Relaxed structures from a DFT study of interstitial H in amorphous In-W oxide (In:W = 14:1)

They can include metastable forms and reference structures, such as a clean host or a free molecule. Learned potentials proposed many of the starting structures, and made any amorphous part.

A periodic cell (HIn56O96W4, charge +1), relaxed in r2SCAN:
157
Lattice="12.7954 0 0 0 12.7954 0 0 0 12.7954" pbc="T T T"
O 7.021 2.482 0.209
O 1.626 1.53 0.263
O 0.238 8.277 0.313
O 5.085 12.65 0.317
O 8.294 12.631 0.422
O 0.354 4.762 0.67
In 1.546 9.863 0.741
O 3.987 9.915 0.732
O 9.773 10.019 0.656
In 1.381 6.59 1.034
O 5.504 6.952 1.147
In 11.156 8.542 1.102
O 4.101 2.641 1.2
In 5.144 4.627 1.249
In 0.385 0.222 1.301
O 11.092 0.316 1.415
In 6.679 0.807 1.377
In 1.863 3.278 1.413
O 9.715 6.829 1.439
O 7.317 4.994 1.499
O 2.946 5.142 1.557
O 9.548 2.785 1.741
In 11.381 3.839 1.703
In 7.989 10.72 1.719
O 1.96 11.552 1.807
In 7.587 7.046 1.875
In 4.309 11.552 2.049
O 2.246 8.234 2.063
In 4.359 8.34 2.121
O 0.055 2.498 2.262
O 11.623 10.456 2.51
O 6.369 11.842 2.572
In 7.998 3.561 2.8
O 7.46 8.933 2.76
O 11.831 8.013 3.056
O 3.514 0.311 3.219
O 6.656 1.885 3.326
In 4.361 2.19 3.316
O 5.074 4.274 3.38
O 11.266 4.897 3.436
O 8.882 11.833 3.393
In 10.754 12.626 3.384
O 0.197 0.056 3.471
In 10.271 6.708 3.491
O 3.979 9.92 3.529
O 2.402 3.107 3.669
In 3.067 5.166 3.672
O 1.26 6.301 3.876
O 3.936 7.11 3.937
O 8.281 6.586 4.142
W 11.862 9.759 4.147
In 1.966 11.953 4.058
In 2.06 8.218 4.183
O 0.944 9.999 4.184
In 0.069 1.961 4.299
O 10.821 1.502 4.648
In 7.368 12.489 4.608
O 8.434 3.682 4.83
O 10.106 8.916 4.782
In 7.967 8.675 4.864
In 12.571 5.491 5.012
O 11.376 11.212 5.024
O 5.392 12.23 5.072
In 5.222 10.141 5.163
O 6.022 8.221 5.422
In 6.552 2.913 5.459
O 4.537 2.226 5.57
O 0.322 3.565 5.558
In 5.092 6.403 5.561
O 10.762 6.392 5.627
O 1.685 1.004 5.714
O 12.335 8.461 5.719
O 7.341 10.563 5.726
O 3.222 5.005 5.828
In 2.492 3.004 5.877
O 2.948 11.363 5.916
In 8.847 5.397 5.997
O 7.826 1.291 6.165
O 6.251 4.822 6.231
O 2.246 8.68 6.305
In 9.92 2.042 6.395
In 4.234 0.325 6.463
W 10.754 8.233 6.649
O 8.9 7.757 6.752
O 10.367 4.019 7.046
O 0.459 5.706 7.145
W 2.697 10.061 7.329
O 4.623 10.099 7.296
O 10.639 9.833 7.395
O 11.968 1.517 7.491
In 12.417 3.664 7.646
H 12.775 6.413 7.612
O 4.539 6.666 7.583
In 1.019 0.451 7.661
In 2.645 5.541 7.775
In 6.813 10.841 7.825
O 1.737 3.392 7.853
O 5.811 12.761 7.889
O 8.145 5.377 7.977
O 1.406 11.163 8.055
O 3.2 0.854 8.215
O 11.272 7.307 8.187
In 5.914 4.931 8.36
O 8.473 11.927 8.387
In 7.567 1.098 8.467
O 9.458 1.967 8.577
O 6.92 8.968 8.627
In 8.209 7.317 8.848
O 6.646 3.052 8.903
In 5.013 8.217 8.881
O 2.967 9.199 8.927
O 3.943 4.367 9.133
In 10.097 10.877 9.14
In 9.413 4.084 9.151
O 2.184 6.505 9.482
In 11.354 1.281 9.602
In 2.578 2.519 9.572
O 11.784 11.98 9.599
In 4.725 0.197 9.718
O 0.892 1.047 9.732
O 11.607 3.497 9.659
O 6.365 6.531 9.733
O 9.6 8.738 9.758
O 9.728 6.105 10.052
O 12.521 8.797 10.052
W 11.277 7.52 10.184
O 5.627 11.138 10.216
O 6.805 0.867 10.481
O 12.373 6.183 10.608
In 1.802 8.15 10.598
In 0.954 11.843 10.661
O 4.299 2.048 10.79
In 3.192 5.276 10.949
O 4.579 8.361 10.922
In 6.309 2.978 11.03
O 9.243 11.14 11.041
O 3.117 12.31 11.036
O 1.772 3.748 11.104
O 8.375 3.895 11.088
In 12.568 4.248 11.412
O 2 10.008 11.445
O 10.432 1.152 11.484
In 4.194 10.375 11.527
In 7.247 11.877 11.473
In 5.823 6.945 11.777
In 8.746 9.141 11.769
O 5.143 4.865 11.894
O 10.578 7.794 11.888
O 2.516 6.858 12.113
In 9.244 5.688 12.154
O 7.829 7.237 12.308
In 3.549 1.104 12.529
In 9.15 2.395 12.504
O 10.698 4.192 12.488
O 12.691 11.64 12.468
In 10.501 12.046 12.539
O 7.048 10.077 12.603

A periodic cell (HIn56O96W4, charge +1), relaxed in HSE06:
157
Lattice="12.7954 0 0 0 12.7954 0 0 0 12.7954" pbc="T T T"
O 7.065 2.45 0.172
O 1.632 1.534 0.302
O 0.233 8.294 0.358
O 8.289 12.586 0.435
O 5.072 12.701 0.372
O 0.359 4.765 0.646
O 9.798 10.014 0.642
O 3.975 9.923 0.735
In 1.579 9.845 0.756
In 1.38 6.594 0.994
O 5.502 6.993 1.136
In 11.146 8.533 1.105
O 4.071 2.681 1.197
In 0.384 0.213 1.302
In 5.093 4.671 1.268
O 11.098 0.319 1.427
In 6.709 0.803 1.381
In 1.846 3.287 1.434
O 9.715 6.82 1.443
O 7.239 5.006 1.555
O 2.907 5.162 1.581
O 9.544 2.857 1.717
In 11.384 3.88 1.7
In 8.011 10.712 1.722
In 7.595 7.047 1.837
O 1.944 11.541 1.811
O 2.246 8.211 2.069
In 4.341 8.334 2.132
In 4.337 11.555 2.058
O 0.038 2.54 2.279
O 11.584 10.481 2.55
O 6.397 11.835 2.571
In 7.982 3.57 2.789
O 7.554 8.91 2.752
O 11.794 8.045 3.066
O 3.532 0.3 3.228
O 6.63 1.92 3.281
In 4.342 2.2 3.3
O 5.009 4.288 3.384
O 11.272 4.919 3.438
O 8.895 11.855 3.397
In 10.766 12.628 3.389
O 0.212 0.076 3.465
In 10.278 6.715 3.491
O 4.042 9.922 3.5
O 2.388 3.103 3.675
In 3.031 5.168 3.695
O 1.233 6.293 3.929
O 3.899 7.11 3.965
In 1.966 11.958 4.045
O 8.323 6.578 4.178
In 2.017 8.194 4.185
W 11.856 9.78 4.165
O 0.94 9.991 4.164
In 0.06 1.968 4.297
In 7.386 12.457 4.616
O 10.828 1.482 4.673
O 8.386 3.701 4.812
O 10.114 8.951 4.825
In 7.98 8.643 4.859
In 12.553 5.469 5.044
O 11.41 11.224 5.053
O 5.43 12.204 5.098
In 5.238 10.119 5.153
O 6.028 8.193 5.373
In 6.541 2.903 5.451
O 4.535 2.195 5.557
O 0.308 3.551 5.569
In 5.077 6.393 5.566
O 10.773 6.407 5.642
O 1.664 1.012 5.727
O 12.334 8.481 5.724
O 7.354 10.529 5.714
O 3.19 4.985 5.841
In 2.492 2.984 5.876
O 2.965 11.371 5.887
In 8.895 5.373 5.982
O 7.828 1.289 6.156
O 6.169 4.777 6.251
O 2.244 8.704 6.289
In 9.931 2.002 6.419
In 4.264 0.307 6.468
W 10.763 8.261 6.655
O 8.923 7.796 6.771
O 10.367 3.983 7.035
O 0.438 5.669 7.177
W 2.703 10.074 7.298
O 4.623 10.098 7.261
O 10.678 9.835 7.431
O 11.964 1.501 7.516
H 12.744 6.369 7.638
O 4.528 6.669 7.577
In 1.025 0.452 7.661
In 12.421 3.633 7.654
O 1.742 3.364 7.85
In 2.643 5.521 7.777
In 6.842 10.825 7.788
O 8.148 5.381 7.933
O 5.823 12.728 7.911
O 1.405 11.164 7.982
O 3.228 0.834 8.217
O 11.285 7.32 8.184
In 5.911 4.919 8.361
O 8.483 11.912 8.374
In 7.564 1.079 8.477
O 9.446 1.958 8.576
O 6.902 8.967 8.61
In 8.205 7.32 8.823
O 6.666 3.057 8.933
In 5.007 8.209 8.869
O 2.977 9.231 8.903
In 9.394 4.082 9.125
O 3.943 4.366 9.131
In 10.107 10.892 9.152
O 2.206 6.517 9.462
In 11.349 1.282 9.612
In 2.597 2.512 9.562
O 11.785 11.995 9.613
In 4.724 0.177 9.735
O 0.913 1.04 9.722
O 11.603 3.483 9.656
O 6.375 6.527 9.712
O 9.602 8.736 9.767
O 9.722 6.112 10.002
O 12.523 8.774 10.067
W 11.275 7.517 10.161
O 5.605 11.143 10.282
O 6.805 0.838 10.476
O 12.344 6.171 10.574
In 1.819 8.165 10.558
In 0.956 11.883 10.7
O 4.305 2.035 10.792
In 3.185 5.279 10.934
O 4.585 8.35 10.907
In 6.326 2.948 11.034
O 9.251 11.146 11.043
O 1.767 3.756 11.062
O 8.395 3.92 11.074
O 3.108 12.317 11.066
In 12.574 4.254 11.393
O 10.417 1.17 11.488
O 1.986 10.003 11.45
In 4.165 10.356 11.53
In 7.254 11.858 11.484
In 5.832 6.94 11.761
In 8.77 9.141 11.772
O 5.115 4.894 11.908
O 10.577 7.754 11.876
In 9.285 5.722 12.097
O 2.482 6.861 12.074
O 7.835 7.221 12.296
In 3.548 1.126 12.542
In 9.179 2.457 12.487
O 10.715 4.226 12.479
O 12.67 11.688 12.461
In 10.489 12.072 12.547
O 7.085 10.06 12.609

A periodic cell (HIn56O96W4, charge +1), relaxed in r2SCAN:
157
Lattice="12.7954 0 0 0 12.7954 0 0 0 12.7954" pbc="T T T"
O 1.677 1.532 0.244
O 7.046 2.477 0.18
O 0.223 8.342 0.346
O 5.177 12.666 0.344
O 8.347 12.625 0.466
O 0.338 4.838 0.589
O 9.845 10.053 0.615
O 3.939 9.961 0.741
In 1.564 9.891 0.84
In 1.375 6.646 0.979
O 5.532 6.961 1.149
In 11.128 8.509 1.092
O 4.114 2.7 1.173
In 5.13 4.679 1.243
In 1.859 3.324 1.31
In 0.404 0.309 1.364
In 6.747 0.828 1.426
O 7.332 4.976 1.495
O 2.901 5.191 1.516
O 9.805 6.703 1.453
O 10.958 0.338 1.56
H 10.521 1.223 1.579
In 11.357 4.081 1.589
O 9.642 2.759 1.669
In 8.067 10.731 1.754
In 7.646 7.015 1.891
O 1.889 11.594 1.906
O 12.726 2.526 1.988
O 2.248 8.232 2.08
In 4.363 8.335 2.111
In 4.393 11.55 2.095
O 11.6 10.552 2.635
O 6.45 11.852 2.608
O 7.673 8.904 2.738
In 8.076 3.547 2.766
O 11.803 8.064 3.055
O 3.557 0.342 3.16
O 6.646 1.982 3.268
In 4.346 2.248 3.289
O 4.991 4.362 3.363
O 0.18 0.252 3.529
O 11.418 4.819 3.49
In 10.368 6.631 3.531
O 4.079 9.898 3.492
O 8.931 11.782 3.491
O 2.303 3.103 3.557
In 2.967 5.178 3.644
In 10.821 12.504 3.625
O 1.213 6.351 3.944
O 3.9 7.092 3.915
In 12.584 2.272 4.03
O 8.354 6.544 4.123
In 1.965 12.08 4.111
In 2.095 8.23 4.23
W 11.907 9.734 4.217
O 0.981 10.002 4.21
O 10.702 1.538 4.612
In 7.405 12.378 4.718
O 8.473 3.652 4.788
O 10.137 8.937 4.842
In 8.004 8.652 4.862
O 5.414 12.213 5.088
O 6.04 8.154 5.238
In 5.2 10.1 5.223
O 11.498 11.168 5.192
In 12.669 5.559 5.259
In 6.598 2.839 5.42
In 5.16 6.306 5.413
O 4.563 2.228 5.514
O 0.305 3.497 5.531
O 2.016 0.832 5.745
O 10.759 6.36 5.652
O 12.357 8.403 5.739
In 2.442 2.948 5.798
O 3.206 4.921 5.774
O 7.323 10.484 5.797
O 3.09 11.192 5.817
In 8.83 5.352 5.99
O 7.865 1.254 6.178
O 6.32 4.766 6.161
In 4.199 0.328 6.444
O 2.221 8.576 6.409
In 9.951 1.986 6.47
W 10.757 8.214 6.678
O 8.897 7.765 6.763
O 10.351 3.984 7.063
O 0.558 5.554 7.269
O 4.62 9.956 7.322
W 2.632 10.071 7.298
O 4.62 6.615 7.438
O 10.697 9.806 7.444
O 11.895 1.454 7.508
In 1.064 0.579 7.652
In 12.437 3.669 7.675
In 2.615 5.694 7.654
O 1.272 11.196 7.72
O 1.616 2.862 7.767
In 6.745 10.779 7.911
O 5.807 12.724 7.884
O 8.115 5.37 7.968
O 11.2 7.276 8.211
O 3.24 0.727 8.305
In 5.862 4.902 8.28
O 8.457 11.887 8.327
In 7.544 1.057 8.469
O 9.422 1.948 8.648
O 6.822 8.901 8.697
In 8.147 7.305 8.839
O 6.56 3.026 8.871
In 4.854 8.143 8.864
O 3.789 4.349 8.982
O 2.907 9.495 9.023
In 9.409 4.091 9.12
In 10.055 10.865 9.147
O 2.677 6.84 9.364
In 11.348 1.256 9.631
In 2.6 2.506 9.562
In 4.732 0.184 9.732
O 11.589 3.47 9.663
O 6.286 6.464 9.724
O 0.855 1.003 9.785
O 9.561 8.74 9.773
O 11.688 11.944 9.836
O 9.722 6.104 10.022
O 12.482 8.829 10.032
W 11.27 7.515 10.141
O 5.622 11.141 10.26
O 6.805 0.869 10.498
O 12.434 6.217 10.535
In 1.746 8.233 10.556
O 4.299 2.064 10.801
In 3.218 5.341 10.839
In 0.923 11.92 10.807
O 4.581 8.393 10.944
In 6.285 2.989 11.005
O 1.773 3.822 11.016
O 8.323 3.947 11.035
O 9.143 11.172 11.026
O 3.123 12.323 11.121
In 12.571 4.286 11.343
O 1.896 10.061 11.521
In 4.118 10.376 11.506
O 10.48 1.212 11.569
In 7.166 11.892 11.571
In 5.832 6.97 11.76
In 8.731 9.17 11.761
O 5.102 4.897 11.875
O 10.567 7.745 11.873
O 2.389 6.857 12.001
In 9.24 5.748 12.094
O 7.83 7.263 12.334
In 9.115 2.489 12.405
O 10.672 4.249 12.397
In 10.468 12.058 12.468
In 3.621 1.107 12.567
O 12.613 11.787 12.603
O 7.069 10.077 12.686

A periodic cell (HIn56O96W4, charge +1), relaxed in HSE06:
157
Lattice="12.7954 0 0 0 12.7954 0 0 0 12.7954" pbc="T T T"
O 7.084 2.455 0.148
O 1.681 1.534 0.3
O 0.234 8.336 0.39
O 5.149 12.695 0.374
O 8.337 12.589 0.459
O 0.352 4.827 0.581
O 9.857 10.045 0.618
O 3.927 9.957 0.744
In 1.603 9.859 0.85
In 1.392 6.633 0.969
O 5.529 6.982 1.146
In 11.127 8.497 1.084
O 4.105 2.712 1.165
In 5.103 4.695 1.248
In 0.401 0.292 1.369
In 6.756 0.82 1.399
In 1.854 3.321 1.355
O 7.287 4.981 1.528
O 9.796 6.723 1.459
O 10.956 0.36 1.573
H 10.53 1.245 1.591
In 11.367 4.095 1.595
O 2.887 5.187 1.551
O 9.639 2.794 1.662
In 8.067 10.717 1.752
In 7.649 7.011 1.869
O 1.857 11.571 1.906
O 12.717 2.546 2.024
O 2.262 8.208 2.097
In 4.361 8.324 2.128
In 4.411 11.551 2.09
O 6.46 11.855 2.592
In 8.051 3.538 2.749
O 7.687 8.889 2.732
O 11.577 10.569 2.655
O 11.783 8.088 3.056
O 3.558 0.323 3.158
O 6.647 1.965 3.238
In 4.343 2.233 3.271
O 4.976 4.331 3.351
O 0.182 0.246 3.528
O 11.393 4.848 3.481
In 10.367 6.657 3.531
O 4.154 9.905 3.458
O 8.92 11.809 3.476
O 2.324 3.1 3.569
In 10.809 12.496 3.627
In 2.99 5.169 3.674
In 12.558 2.239 4.043
O 1.209 6.31 3.962
O 3.886 7.097 3.961
O 8.378 6.564 4.146
In 1.968 12.08 4.105
In 2.042 8.187 4.231
W 11.902 9.748 4.216
O 0.972 9.981 4.186
O 10.691 1.511 4.64
In 7.391 12.413 4.677
O 8.395 3.703 4.765
In 8.008 8.643 4.851
O 10.141 8.957 4.858
O 5.426 12.211 5.11
In 5.211 10.109 5.206
O 11.513 11.173 5.194
In 12.652 5.515 5.251
O 6.048 8.169 5.274
In 6.565 2.879 5.42
O 4.561 2.209 5.498
O 0.298 3.462 5.52
In 5.122 6.36 5.495
O 10.776 6.375 5.654
O 12.351 8.427 5.737
O 7.339 10.498 5.745
O 2.025 0.818 5.764
In 2.44 2.934 5.792
O 3.183 4.912 5.803
O 3.092 11.178 5.792
In 8.88 5.348 5.974
O 7.846 1.285 6.167
O 6.212 4.766 6.21
In 4.208 0.324 6.449
O 2.216 8.599 6.374
In 9.951 1.954 6.496
W 10.767 8.235 6.676
O 8.919 7.794 6.765
O 10.353 3.954 7.043
O 0.538 5.506 7.244
O 4.626 9.981 7.305
W 2.656 10.06 7.279
O 11.905 1.446 7.523
O 4.556 6.66 7.499
O 10.711 9.809 7.455
In 1.083 0.579 7.667
In 12.438 3.642 7.674
In 2.582 5.671 7.674
O 1.339 11.198 7.743
O 1.627 2.855 7.765
In 6.813 10.797 7.824
O 8.13 5.376 7.922
O 5.822 12.701 7.898
O 11.211 7.296 8.205
O 3.273 0.739 8.308
In 5.848 4.909 8.311
O 8.488 11.901 8.32
In 7.538 1.06 8.469
O 9.415 1.949 8.64
O 6.868 8.941 8.654
In 8.165 7.311 8.81
O 6.579 3.045 8.902
In 4.924 8.207 8.851
O 3.798 4.357 8.999
O 2.927 9.409 8.976
In 9.396 4.093 9.096
In 10.073 10.876 9.15
O 2.474 6.728 9.404
In 11.354 1.258 9.635
In 2.624 2.513 9.552
In 4.732 0.161 9.743
O 11.587 3.461 9.661
O 6.32 6.495 9.699
O 0.874 0.999 9.779
O 9.573 8.74 9.778
O 11.704 11.958 9.799
O 9.707 6.114 9.984
W 11.264 7.518 10.124
O 12.483 8.807 10.053
O 5.595 11.141 10.319
O 6.804 0.84 10.484
O 12.376 6.204 10.544
In 1.759 8.231 10.553
O 4.308 2.048 10.802
In 0.922 11.937 10.82
In 3.187 5.338 10.854
O 4.591 8.385 10.915
In 6.304 2.953 11.008
O 1.764 3.807 10.999
O 8.348 3.957 11.025
O 9.166 11.163 11.026
O 3.108 12.324 11.135
In 12.574 4.283 11.335
O 1.89 10.054 11.518
In 4.099 10.365 11.52
O 10.457 1.214 11.558
In 7.189 11.866 11.551
In 5.831 6.964 11.748
In 8.757 9.162 11.769
O 5.083 4.925 11.878
O 10.558 7.733 11.865
In 9.26 5.767 12.049
O 2.426 6.885 12.024
O 7.827 7.245 12.322
In 9.148 2.532 12.398
O 10.684 4.277 12.407
In 10.448 12.078 12.485
In 3.606 1.121 12.565
O 12.582 11.843 12.578
O 7.102 10.066 12.676

A periodic cell (HIn56O96W4, charge +1), relaxed in r2SCAN:
157
Lattice="12.7954 0 0 0 12.7954 0 0 0 12.7954" pbc="T T T"
O 1.652 1.54 0.23
O 7.032 2.488 0.189
O 5.148 12.656 0.31
O 0.231 8.315 0.356
O 8.323 12.627 0.441
O 0.35 4.765 0.641
O 9.815 10.063 0.611
O 3.967 9.929 0.726
In 1.597 9.844 0.822
In 1.369 6.602 1.015
O 5.53 6.933 1.147
In 11.139 8.556 1.109
O 4.119 2.659 1.175
In 5.148 4.642 1.231
In 0.402 0.279 1.329
In 6.72 0.82 1.399
In 1.87 3.287 1.373
O 10.95 0.325 1.535
O 7.37 4.974 1.475
O 2.926 5.158 1.526
O 9.753 6.818 1.46
H 10.491 1.2 1.579
O 9.635 2.697 1.694
In 11.401 3.946 1.684
In 8.026 10.72 1.734
O 1.946 11.577 1.83
In 7.62 7.026 1.9
O 2.28 8.202 2.068
In 4.394 8.335 2.114
In 4.361 11.548 2.06
O 0 2.452 2.151
O 11.558 10.493 2.617
O 6.416 11.851 2.577
In 8.069 3.536 2.763
O 7.551 8.921 2.753
O 11.847 8.032 3.056
O 3.538 0.326 3.168
O 6.663 1.942 3.284
In 4.365 2.214 3.295
O 5.046 4.317 3.351
O 0.165 0.058 3.451
O 11.366 4.898 3.469
In 10.326 6.682 3.524
O 4.036 9.903 3.504
O 8.905 11.776 3.455
O 2.369 3.097 3.594
In 3.027 5.168 3.648
In 10.8 12.468 3.589
O 1.256 6.328 3.921
O 3.946 7.089 3.911
O 8.313 6.561 4.131
In 1.975 12.01 4.08
In 0.018 2.001 4.218
In 2.118 8.214 4.212
W 11.911 9.698 4.21
O 0.986 9.975 4.176
O 10.802 1.463 4.652
In 7.411 12.413 4.692
O 8.475 3.654 4.785
O 10.132 8.894 4.812
In 7.995 8.667 4.87
O 5.421 12.228 5.05
In 12.647 5.536 5.182
In 5.213 10.124 5.195
O 11.482 11.133 5.17
O 6.037 8.188 5.308
In 6.595 2.857 5.417
O 4.55 2.214 5.534
O 0.307 3.518 5.519
In 5.171 6.338 5.452
O 1.722 0.941 5.614
O 10.75 6.36 5.652
O 12.356 8.398 5.743
In 2.468 2.983 5.831
O 3.249 4.944 5.784
O 7.331 10.517 5.784
O 3.047 11.317 5.842
In 8.83 5.356 5.994
O 7.863 1.267 6.168
O 6.318 4.774 6.175
In 9.962 1.998 6.448
O 2.255 8.646 6.372
In 4.261 0.317 6.451
W 10.758 8.185 6.684
O 8.89 7.764 6.765
O 10.341 3.993 7.062
O 0.554 5.583 7.216
W 2.651 10.114 7.306
O 4.62 10.056 7.291
O 10.682 9.789 7.429
O 11.89 1.489 7.513
O 4.602 6.632 7.461
In 1.041 0.59 7.623
In 12.432 3.709 7.661
In 2.596 5.702 7.658
O 1.614 2.896 7.771
O 1.281 11.21 7.781
In 6.755 10.784 7.899
O 5.824 12.742 7.887
O 8.118 5.376 7.979
O 3.221 0.73 8.231
O 11.191 7.261 8.221
In 5.853 4.904 8.294
O 8.459 11.892 8.328
In 7.557 1.068 8.473
O 9.424 1.961 8.641
O 6.804 8.902 8.677
In 8.14 7.309 8.845
O 6.557 3.03 8.874
In 4.85 8.144 8.883
O 3.783 4.355 8.983
O 2.937 9.475 9.003
In 9.413 4.098 9.131
In 10.058 10.857 9.132
O 2.647 6.829 9.379
In 11.347 1.274 9.624
In 2.573 2.509 9.563
In 4.716 0.188 9.711
O 11.588 3.49 9.671
O 6.281 6.468 9.726
O 0.861 1.002 9.765
O 9.55 8.732 9.767
O 11.685 11.954 9.798
O 12.476 8.816 10.025
O 9.724 6.099 10.058
W 11.26 7.502 10.161
O 5.611 11.142 10.232
O 6.793 0.871 10.492
O 12.426 6.21 10.575
In 1.724 8.208 10.578
O 4.281 2.055 10.778
In 3.203 5.329 10.848
In 0.908 11.899 10.766
In 6.284 2.986 11.004
O 1.751 3.823 11.005
O 8.33 3.942 11.048
O 4.57 8.379 10.957
O 9.142 11.165 11.009
O 3.109 12.314 11.08
In 12.553 4.274 11.386
O 1.902 10.048 11.503
In 4.123 10.373 11.493
In 7.164 11.885 11.541
O 10.477 1.218 11.562
In 5.828 6.955 11.763
In 8.727 9.162 11.757
O 5.103 4.875 11.868
O 10.572 7.773 11.882
O 2.369 6.83 12.023
In 9.243 5.744 12.147
O 7.822 7.259 12.316
In 9.116 2.491 12.419
In 3.591 1.099 12.541
O 10.671 4.243 12.483
In 10.449 12.06 12.456
O 12.595 11.777 12.565
O 7.051 10.072 12.657

A periodic cell (HIn56O96W4, charge +1), relaxed in HSE06:
157
Lattice="12.7954 0 0 0 12.7954 0 0 0 12.7954" pbc="T T T"
O 7.071 2.456 0.158
O 1.659 1.549 0.27
O 0.229 8.324 0.399
O 8.316 12.589 0.443
O 5.121 12.694 0.359
O 0.354 4.764 0.625
O 9.833 10.053 0.608
O 3.958 9.934 0.737
In 1.619 9.832 0.832
In 1.371 6.603 0.985
O 5.529 6.965 1.148
In 11.129 8.535 1.103
O 4.097 2.691 1.173
In 0.403 0.277 1.331
In 5.105 4.677 1.251
In 6.734 0.808 1.392
In 1.857 3.295 1.401
O 10.946 0.348 1.541
O 7.301 4.977 1.524
O 9.756 6.803 1.459
H 10.497 1.222 1.582
O 2.893 5.174 1.556
O 9.632 2.739 1.684
In 11.405 3.968 1.683
In 8.036 10.71 1.733
O 1.922 11.566 1.835
In 7.631 7.018 1.877
O 2.279 8.185 2.075
In 4.376 8.325 2.129
In 4.374 11.551 2.072
O 12.784 2.478 2.169
O 11.536 10.517 2.64
O 6.43 11.84 2.569
In 8.05 3.532 2.749
O 7.623 8.9 2.743
O 11.808 8.063 3.061
O 3.542 0.318 3.177
O 6.642 1.957 3.247
In 4.347 2.219 3.281
O 0.163 0.076 3.441
O 4.995 4.318 3.356
O 8.905 11.81 3.446
O 11.371 4.911 3.466
In 10.338 6.683 3.522
O 4.085 9.904 3.484
O 2.36 3.098 3.6
In 10.799 12.479 3.591
In 3.003 5.171 3.676
O 3.915 7.092 3.946
O 1.237 6.322 3.971
In 1.965 12.03 4.077
In 0 2.004 4.223
O 8.353 6.56 4.153
In 2.077 8.199 4.213
W 11.902 9.723 4.212
O 0.973 9.971 4.157
O 10.803 1.449 4.681
In 7.418 12.402 4.688
O 8.42 3.681 4.764
O 10.136 8.927 4.843
In 8.007 8.641 4.86
O 5.446 12.202 5.068
In 12.637 5.517 5.213
In 5.235 10.104 5.176
O 11.496 11.148 5.174
O 6.048 8.169 5.277
In 6.576 2.86 5.408
O 4.545 2.183 5.52
O 0.296 3.506 5.526
In 5.15 6.342 5.476
O 1.682 0.946 5.615
O 10.765 6.376 5.66
O 12.348 8.425 5.743
In 2.462 2.962 5.828
O 3.218 4.923 5.803
O 7.345 10.496 5.76
O 3.036 11.343 5.829
In 8.88 5.338 5.977
O 7.856 1.272 6.157
O 6.234 4.742 6.198
O 2.252 8.689 6.347
In 4.293 0.3 6.458
In 9.97 1.967 6.474
W 10.762 8.217 6.681
O 8.909 7.798 6.773
O 10.345 3.965 7.052
O 0.553 5.544 7.236
W 2.675 10.128 7.286
O 4.625 10.082 7.251
O 11.896 1.48 7.536
O 4.58 6.641 7.472
O 10.705 9.798 7.45
In 1.054 0.59 7.629
In 12.439 3.679 7.67
In 2.59 5.678 7.67
O 1.625 2.876 7.771
O 1.326 11.217 7.794
O 8.126 5.379 7.931
In 6.788 10.773 7.85
O 5.838 12.714 7.907
O 3.251 0.729 8.228
O 11.197 7.282 8.211
In 5.848 4.896 8.301
O 8.465 11.88 8.332
In 7.554 1.056 8.479
O 9.414 1.954 8.632
O 6.799 8.904 8.646
In 8.142 7.31 8.817
O 6.577 3.04 8.906
In 4.865 8.14 8.886
O 3.789 4.354 8.99
O 2.968 9.452 8.966
In 9.397 4.095 9.108
In 10.072 10.87 9.14
O 2.62 6.804 9.381
In 11.352 1.272 9.632
In 2.592 2.507 9.555
In 4.713 0.167 9.726
O 11.584 3.475 9.672
O 6.297 6.47 9.709
O 0.881 0.997 9.76
O 9.555 8.73 9.771
O 11.698 11.966 9.779
O 9.708 6.106 10.012
O 12.489 8.785 10.038
W 11.257 7.502 10.134
O 5.592 11.144 10.29
O 6.792 0.844 10.484
O 12.374 6.192 10.555
In 1.749 8.22 10.551
O 4.288 2.043 10.779
In 3.193 5.329 10.846
In 0.915 11.92 10.782
In 6.303 2.953 11.01
O 1.744 3.826 10.972
O 8.353 3.952 11.039
O 4.581 8.37 10.953
O 9.165 11.158 11.014
O 3.103 12.318 11.103
In 12.558 4.274 11.373
O 1.9 10.043 11.504
In 4.113 10.363 11.512
In 7.188 11.864 11.53
O 10.451 1.217 11.551
In 5.837 6.947 11.757
In 8.751 9.154 11.763
O 5.078 4.905 11.883
O 10.568 7.75 11.866
O 2.346 6.834 11.999
In 9.276 5.764 12.093
O 7.828 7.239 12.309
In 9.145 2.529 12.411
In 3.584 1.119 12.548
O 10.684 4.264 12.481
O 12.577 11.831 12.548
In 10.438 12.075 12.47
O 7.086 10.061 12.65
